Relaxed structures from a DFT study of Pb on Al's site in GaAl7N8 (Cm)

They can include metastable forms and reference structures, such as a clean host or a free molecule. Learned potentials proposed many of the starting structures, and made any amorphous part.

A periodic cell (Al27Ga4N32Pb, charge -3), relaxed in HSE06 with forces of up to 0.11 eV/Å left:
64
Lattice="-5.0094 -6.2314 -5.3961 5.0094 -6.2314 5.3961 -5.0098 -6.2314 5.3975" pbc="T T T"
Al -5.137 -7.868 -2.665
N -4.454 -9.406 -1.829
Al -2.522 -9.232 -1.769
Al -2.461 -3.156 -1.831
Pb -2.796 -6.419 -1.698
N -6.988 -9.313 -0.054
Ga -9.991 -12.476 0.023
Ga -5.051 -9.373 0.03
N -1.856 -9.368 0.013
N -1.884 -3.138 -0.008
Al 0.022 -3.125 0.029
N -1.727 -6.187 0.354
N -4.325 -10.972 0.843
Al -2.528 -7.782 0.834
Al -7.47 -10.889 0.932
Al -2.473 -10.9 0.867
N 0.632 -10.892 0.937
N 0.63 -7.869 0.942
Al -2.482 -4.662 0.949
N -4.458 -7.796 0.993
N 0.639 -4.606 0.965
N 0.628 -1.594 0.975
N -6.567 -10.436 2.418
N -6.66 -14.305 2.464
N -2.019 -14.134 2.617
N -1.976 -10.822 2.636
Al -4.878 -14.04 2.662
Al -4.865 -10.866 2.671
Al -0.046 -10.925 2.71
N -1.909 -7.806 2.708
Al -0.022 -7.814 2.69
N -1.924 -4.676 2.749
Al -0.034 -4.706 2.706
Al -5.061 -7.846 2.756
N -4.4 -15.618 3.618
Al -2.541 -15.606 3.593
N -4.295 -12.465 3.552
Al -2.268 -12.469 3.612
N -0.28 -12.5 3.649
N 0.621 -9.37 3.552
Al -2.501 -9.334 3.583
N -4.399 -6.251 3.571
Al -2.502 -6.254 3.58
N 0.572 -6.256 3.584
Al 2.477 -6.203 3.616
N -4.352 -9.316 3.679
Al -4.989 -15.598 5.406
Ga -4.889 -12.458 5.404
N -1.935 -9.394 5.355
Ga -0.001 -9.379 5.387
N -1.902 -6.236 5.382
Al 0.003 -6.244 5.382
N 3.094 -6.243 5.4
Al -0.148 -12.517 5.49
N -2.035 -12.466 5.564
N 0.659 -7.774 6.234
Al 2.512 -7.814 6.24
N 0.605 -10.974 6.331
Al -2.459 -7.819 6.269
Al -2.513 -14.062 6.378
Al -2.51 -10.875 6.38
Al -0.034 -10.91 8.128
N -1.937 -13.959 8.175
N -1.921 -10.896 8.167

A periodic cell (Al27Ga4N32Pb, charge -2, net moment 1 μB), relaxed in HSE06:
64
Lattice="-5.0094 -6.2314 -5.3961 5.0094 -6.2314 5.3961 -5.0098 -6.2314 5.3975" pbc="T T T"
Al -5.141 -7.85 -2.689
N -4.413 -9.367 -1.838
Al -2.487 -9.312 -1.797
Pb -2.739 -6.36 -1.76
Al -2.457 -3.129 -1.822
Ga -9.997 -12.472 0.022
Ga -5.025 -9.35 0.009
N -6.968 -9.319 -0.028
N -1.878 -9.35 0.002
N -1.892 -3.139 -0.006
Al 0.013 -3.121 0.02
N -1.758 -6.203 0.313
N -4.356 -10.953 0.854
Al -7.476 -10.888 0.919
Al -2.497 -10.896 0.863
N 0.625 -10.889 0.942
N 0.623 -7.867 0.947
Al -2.501 -7.787 0.9
N -4.424 -7.771 0.965
Al -2.479 -4.664 0.961
N 0.63 -4.607 0.958
N 0.624 -1.593 0.961
N -6.682 -14.301 2.497
N -6.66 -10.596 2.517
N -2.018 -14.133 2.628
N -1.996 -10.817 2.632
Al -4.879 -14.049 2.671
Al -4.884 -10.881 2.68
Al -0.092 -10.901 2.696
Al -5.031 -7.813 2.74
N -1.901 -7.805 2.729
Al -0.011 -7.812 2.704
Al -0.015 -4.69 2.71
N -1.905 -4.673 2.757
N -4.398 -15.622 3.627
Al -2.535 -15.607 3.608
N -4.306 -12.47 3.557
Al -2.274 -12.469 3.607
N -0.251 -12.485 3.634
N 0.63 -9.378 3.554
Al -2.52 -9.336 3.591
N -4.386 -6.243 3.575
Al -2.49 -6.246 3.598
N 0.585 -6.249 3.588
Al 2.489 -6.225 3.61
N -4.38 -9.317 3.652
Al -4.997 -15.595 5.408
Ga -4.899 -12.463 5.41
N -1.941 -9.396 5.359
Ga -0.001 -9.376 5.389
N -1.903 -6.239 5.397
Al 0.002 -6.241 5.387
N 3.083 -6.241 5.399
N -2.029 -12.469 5.546
Al -0.142 -12.493 5.477
N 0.646 -7.771 6.245
Al 2.503 -7.814 6.25
N 0.611 -10.965 6.331
Al -2.466 -7.829 6.271
Al -2.519 -14.052 6.364
Al -2.516 -10.886 6.364
N -1.908 -10.925 8.149
Al -0.017 -10.913 8.122
N -1.912 -13.983 8.151

A periodic cell (Al27Ga4N32Pb, charge +1), relaxed in DD-RSH-CAM:
64
Lattice="-5.0094 -6.2314 -5.3961 5.0094 -6.2314 5.3961 -5.0098 -6.2314 5.3975" pbc="T T T"
Al -5.076 -7.829 -2.72
Al -2.488 -9.41 -1.8
N -4.378 -9.332 -1.841
N -4.634 -6.23 -1.795
Pb -2.51 -6.23 -1.797
N -6.914 -12.461 0.018
N -6.955 -9.321 -0.015
Ga -5.008 -9.337 -0.007
N -1.903 -9.337 0
N -1.903 -3.123 0
N -1.877 -6.23 0.202
Al -7.516 -10.873 0.847
N -4.385 -10.929 0.896
Al -2.505 -10.906 0.885
N 0.612 -10.874 0.928
N -4.396 -7.75 0.924
N 0.623 -7.837 0.938
N 0.623 -4.623 0.938
N 0.612 -1.586 0.928
Al -2.505 -7.827 0.971
Al -2.505 -4.634 0.971
N -6.832 -14.181 2.603
N -6.832 -10.742 2.603
Al -4.935 -14.053 2.677
N -1.946 -14.029 2.688
Al -4.935 -10.87 2.677
N -1.946 -10.894 2.688
Al -0.067 -10.862 2.676
Al -5.001 -7.776 2.712
N -1.889 -7.804 2.737
Al 0.008 -7.792 2.712
N -1.889 -4.656 2.737
Al 0.008 -4.669 2.712
N -4.407 -15.593 3.606
Al -2.517 -15.575 3.602
N -4.424 -12.462 3.559
Al -2.502 -12.462 3.593
N 0.631 -9.36 3.555
N -4.407 -9.33 3.606
Al -2.517 -9.348 3.602
Al 2.522 -9.282 3.597
N -4.371 -6.23 3.566
Al -2.48 -6.23 3.605
N 0.594 -6.23 3.597
Al 2.497 -6.23 3.593
Al -5.003 -15.575 5.4
Ga -4.933 -12.462 5.442
N -1.95 -12.462 5.408
N -1.946 -9.37 5.381
Ga 0.001 -9.355 5.389
Al -5.003 -9.348 5.4
Ga -5.009 -6.23 5.394
Al 0.008 -6.23 5.396
N 3.062 -6.23 5.389
Al -0.066 -12.462 5.452
Al -2.507 -7.819 6.243
Al -2.505 -14.023 6.315
Al -2.505 -10.901 6.315
N 0.614 -10.941 6.321
N 0.625 -7.762 6.293
Al 2.505 -7.786 6.281
N -1.889 -13.991 8.099
N -1.889 -10.932 8.099
Al 0.008 -10.916 8.109

A periodic cell (Al27Ga4N32Pb, net moment 1 μB), relaxed in DD-RSH-CAM:
64
Lattice="-5.0094 -6.2314 -5.3961 5.0094 -6.2314 5.3961 -5.0098 -6.2314 5.3975" pbc="T T T"
Al -5.101 -7.835 -2.709
Al -2.48 -9.412 -1.806
N -4.38 -9.34 -1.838
N -4.826 -6.242 -1.781
Pb -2.55 -6.239 -1.804
N -6.918 -12.473 0.023
Al 0.004 -9.357 0.011
N -6.959 -9.32 -0.022
Ga -5.012 -9.345 -0.002
N -1.904 -9.346 0.003
N -1.905 -3.138 0.003
Al 0.004 -3.127 0.011
Ga 0.007 -0.011 0.009
N -1.844 -6.242 0.277
Al -7.506 -10.874 0.865
N -4.38 -10.943 0.887
Al -2.51 -10.912 0.88
N 0.611 -10.885 0.939
N 0.622 -7.857 0.948
N -4.401 -7.76 0.936
N 0.622 -4.627 0.948
N 0.612 -1.6 0.939
Al -2.499 -7.825 0.978
Al -2.5 -4.659 0.978
N -6.781 -14.271 2.564
N -6.781 -10.676 2.564
Al -4.93 -14.07 2.678
N -1.975 -14.062 2.675
Al -4.931 -10.877 2.678
N -1.974 -10.884 2.675
Al -0.091 -10.88 2.687
Al -5.009 -7.79 2.721
Al 0.001 -7.806 2.717
Al 0.001 -4.677 2.717
N -1.893 -7.82 2.754
N -1.893 -4.663 2.754
N -4.405 -15.614 3.62
Al -2.526 -15.589 3.607
N -4.403 -12.473 3.561
Al -2.461 -12.473 3.598
Al -2.526 -9.358 3.608
N 0.629 -9.374 3.558
N -4.404 -9.333 3.62
Al 2.53 -9.304 3.59
N -4.373 -6.242 3.574
Al -2.481 -6.242 3.612
N 0.587 -6.242 3.6
Al 2.491 -6.242 3.604
Ga -4.94 -12.473 5.442
N -1.982 -12.474 5.443
N -1.949 -9.395 5.374
Ga -0.002 -9.371 5.394
Al 0.001 -6.242 5.4
N 3.065 -6.242 5.397
Al -0.095 -12.473 5.458
Al -2.513 -14.037 6.33
N 0.609 -10.956 6.332
Al -2.513 -10.91 6.33
Al -2.496 -7.841 6.26
N 0.628 -7.773 6.283
Al 2.499 -7.803 6.277
N -1.895 -13.99 8.114
N -1.895 -10.957 8.114
Al 0.001 -10.926 8.118

A periodic cell (Al27Ga4N32Pb, charge -1), relaxed in DD-RSH-CAM:
64
Lattice="-5.0094 -6.2314 -5.3961 5.0094 -6.2314 5.3961 -5.0098 -6.2314 5.3975" pbc="T T T"
Ga -4.992 -6.242 -5.377
Al -5.141 -7.831 -2.707
Al -2.459 -9.381 -1.818
N -4.374 -9.328 -1.842
Pb -2.629 -6.244 -1.821
Al -2.459 -3.104 -1.817
N -6.916 -12.474 0.022
Al 0.006 -9.362 0.013
N -6.957 -9.318 -0.023
Ga -5.009 -9.336 -0.004
N -1.9 -9.334 -0.008
N -1.9 -3.149 -0.007
Al 0.006 -3.122 0.014
N -1.793 -6.242 0.268
Al -7.483 -10.874 0.89
N -4.379 -10.942 0.866
Al -2.518 -10.895 0.86
N -4.393 -7.75 0.935
N 0.62 -10.887 0.952
N 0.618 -7.871 0.955
Al -2.478 -7.801 0.966
Al -2.478 -4.682 0.966
N 0.618 -4.613 0.955
N 0.621 -1.597 0.952
N -6.716 -14.276 2.556
N -2.015 -14.133 2.632
N -2.015 -10.813 2.632
N -6.72 -10.675 2.559
Al -4.888 -14.057 2.683
Al -4.89 -10.89 2.684
Al -0.133 -10.883 2.689
Al -5.01 -7.793 2.721
Al 0.002 -7.81 2.718
Al 0.002 -4.673 2.717
N -1.891 -7.807 2.758
N -1.89 -4.676 2.757
N -4.4 -15.628 3.63
Al -2.533 -15.608 3.607
N -4.324 -12.473 3.558
Al -2.273 -12.473 3.601
N -0.221 -12.472 3.622
N 0.635 -9.387 3.554
N -4.401 -9.319 3.63
Al -2.534 -9.338 3.606
N -4.375 -6.242 3.576
Al -2.482 -6.241 3.616
N 0.592 -6.242 3.596
Al 2.496 -6.242 3.607
Ga -4.905 -12.473 5.418
N -1.948 -9.398 5.372
Ga 0 -9.379 5.392
Al 0.001 -6.242 5.395
N 3.073 -6.241 5.4
N -2.028 -12.474 5.53
Al -0.143 -12.473 5.463
N 0.616 -10.965 6.331
Al -2.473 -7.842 6.285
N 0.631 -7.773 6.261
Al 2.492 -7.819 6.257
Al -2.525 -14.046 6.351
Al -2.525 -10.9 6.351
N -1.895 -13.997 8.13
N -1.895 -10.951 8.13
Al 0 -10.923 8.117

A periodic cell (Al27Ga4N32Pb, charge -2, net moment 1 μB), relaxed in DD-RSH-CAM:
64
Lattice="-5.0094 -6.2314 -5.3961 5.0094 -6.2314 5.3961 -5.0098 -6.2314 5.3975" pbc="T T T"
Al -5.142 -7.848 -2.688
N -4.413 -9.367 -1.84
Al -2.486 -9.315 -1.799
Pb -2.731 -6.362 -1.76
Al -2.456 -3.127 -1.824
Ga -9.996 -12.472 0.023
N -1.879 -9.351 0.002
N -6.97 -9.318 -0.03
Ga -5.024 -9.349 0.008
N -1.892 -3.139 -0.006
Al 0.014 -3.121 0.02
N -1.758 -6.204 0.314
N -4.355 -10.953 0.855
Al -7.476 -10.885 0.919
Al -2.498 -10.896 0.864
N 0.625 -10.886 0.944
N 0.624 -7.869 0.949
Al -2.501 -7.787 0.902
N -4.426 -7.768 0.966
Al -2.478 -4.668 0.962
N 0.631 -4.606 0.959
N 0.624 -1.595 0.962
N -6.682 -14.304 2.498
N -6.659 -10.593 2.515
N -2.017 -14.135 2.628
N -1.996 -10.815 2.632
Al -4.88 -14.051 2.669
Al -4.885 -10.879 2.678
Al -0.095 -10.901 2.697
Al -5.03 -7.811 2.74
N -1.901 -7.805 2.73
Al -0.011 -7.812 2.704
Al -0.015 -4.689 2.71
N -1.906 -4.674 2.757
N -4.397 -15.623 3.626
Al -2.535 -15.608 3.607
N -4.31 -12.47 3.553
Al -2.271 -12.469 3.605
N -0.255 -12.484 3.634
N 0.63 -9.378 3.552
Al -2.521 -9.335 3.592
N -4.384 -6.243 3.575
Al -2.489 -6.246 3.599
N 0.585 -6.248 3.588
Al 2.489 -6.226 3.61
N -4.38 -9.316 3.651
Al -4.997 -15.595 5.409
Ga -4.896 -12.463 5.413
N -1.943 -9.397 5.359
Ga 0 -9.376 5.388
N -1.901 -6.239 5.399
Al 0.004 -6.241 5.387
N 3.081 -6.242 5.399
N -2.031 -12.469 5.546
Al -0.145 -12.493 5.475
N 0.647 -7.77 6.246
N 0.611 -10.967 6.332
Al -2.465 -7.831 6.273
Al 2.502 -7.815 6.251
Al -2.52 -14.052 6.363
Al -2.517 -10.887 6.363
N -1.912 -13.981 8.15
N -1.907 -10.927 8.148
Al -0.016 -10.914 8.123

A periodic cell (Al27Ga4N32Pb, charge -3), relaxed in DD-RSH-CAM:
64
Lattice="-5.0094 -6.2314 -5.3961 5.0094 -6.2314 5.3961 -5.0098 -6.2314 5.3975" pbc="T T T"
Al -5.138 -7.867 -2.665
N -4.455 -9.405 -1.832
Al -2.521 -9.238 -1.77
Al -2.458 -3.152 -1.834
Pb -2.792 -6.425 -1.696
N -6.99 -9.311 -0.057
Ga -9.99 -12.475 0.025
Ga -5.05 -9.371 0.03
N -1.856 -9.37 0.014
N -1.884 -3.138 -0.008
Al 0.023 -3.125 0.028
N -1.729 -6.19 0.357
N -4.324 -10.971 0.844
Al -2.528 -7.783 0.837
Al -7.47 -10.885 0.931
Al -2.474 -10.901 0.868
N 0.632 -10.89 0.939
N 0.63 -7.87 0.944
N -4.459 -7.792 0.993
Al -2.481 -4.666 0.95
N 0.639 -4.605 0.966
N 0.628 -1.596 0.976
N -6.567 -10.431 2.414
N -6.66 -14.31 2.464
N -2.018 -14.135 2.617
N -1.976 -10.82 2.636
Al -4.881 -14.042 2.66
Al -4.868 -10.863 2.668
Al -0.049 -10.924 2.711
N -1.909 -7.806 2.711
Al -0.022 -7.815 2.691
N -1.924 -4.676 2.749
Al -0.034 -4.704 2.706
Al -5.06 -7.842 2.754
N -4.299 -12.464 3.549
N 0.622 -9.37 3.55
N -4.4 -15.618 3.617
Al -2.542 -15.606 3.593
Al -2.265 -12.469 3.609
N -0.284 -12.499 3.648
Al -2.503 -9.334 3.584
Al -2.501 -6.253 3.582
N 0.573 -6.255 3.583
N -4.397 -6.25 3.572
Al 2.479 -6.205 3.616
N -4.353 -9.315 3.677
Al -4.988 -15.598 5.408
Ga -4.888 -12.458 5.407
N -1.937 -9.395 5.355
Ga 0.001 -9.378 5.386
N -1.9 -6.236 5.384
Al 0.007 -6.243 5.383
N 3.092 -6.244 5.401
Al -0.151 -12.516 5.488
N -2.037 -12.466 5.563
N 0.659 -7.772 6.235
Al 2.51 -7.815 6.242
N 0.605 -10.975 6.332
Al -2.458 -7.822 6.27
Al -2.515 -14.061 6.376
Al -2.512 -10.876 6.379
Al -0.033 -10.911 8.128
N -1.936 -13.957 8.172
N -1.92 -10.9 8.165

A periodic cell (Al27Ga4N32Pb, charge -3, net moment 2 μB), relaxed in DD-RSH-CAM:
64
Lattice="-5.0094 -6.2314 -5.3961 5.0094 -6.2314 5.3961 -5.0098 -6.2314 5.3975" pbc="T T T"
Al -5.117 -7.832 -2.701
Al -7.533 -9.382 -1.792
N -4.411 -9.364 -1.844
Al -2.481 -9.311 -1.807
Pb -2.831 -6.241 -1.788
Al -2.48 -3.173 -1.806
Ga -9.998 -12.474 0.019
Ga -5.026 -9.354 0.007
N -6.964 -9.332 -0.03
N -1.886 -9.343 -0.001
N -1.886 -3.14 -0.001
N -1.69 -6.242 0.394
N -4.347 -10.957 0.846
Al -7.488 -10.914 0.929
Al -2.496 -10.894 0.858
N 0.605 -10.878 0.935
Al -2.495 -7.783 0.909
Al -2.494 -4.701 0.908
N 0.605 -1.606 0.935
N 0.65 -7.884 0.955
N -4.424 -7.771 0.964
N 0.65 -4.601 0.955
N -6.632 -14.378 2.489
N -6.631 -10.568 2.488
N -2.009 -14.14 2.628
N -2.009 -10.806 2.628
Al -4.872 -14.062 2.672
Al -4.872 -10.885 2.672
Al -0.108 -10.883 2.696
Al -5.037 -7.818 2.741
N -1.913 -7.813 2.74
Al -0.024 -7.798 2.693
N -1.913 -4.67 2.74
Al -0.025 -4.686 2.693
N -4.379 -15.625 3.645
N -4.293 -12.474 3.552
Al -2.269 -12.473 3.607
N -0.3 -12.473 3.621
N 0.598 -9.352 3.552
N -4.378 -9.322 3.645
Al -2.524 -9.333 3.605
N -4.389 -6.242 3.57
Al -2.49 -6.242 3.587
N 0.58 -6.242 3.58
Al 2.483 -6.242 3.613
Al -4.997 -15.585 5.408
Ga -4.876 -12.474 5.417
Al -4.997 -9.362 5.408
N -1.955 -9.383 5.367
Ga -0.017 -9.362 5.403
N -1.896 -6.242 5.382
Al 0.004 -6.242 5.381
N 3.081 -6.242 5.401
Al -0.112 -12.473 5.463
N -2.017 -12.473 5.558
N 0.662 -7.759 6.242
Al -2.478 -7.801 6.325
Al 2.514 -7.821 6.254
Al -2.501 -14.064 6.37
Al -2.501 -10.883 6.37
N 0.586 -10.945 6.36
Al -0.028 -10.898 8.137
N -1.917 -14.001 8.165
N -1.917 -10.945 8.165
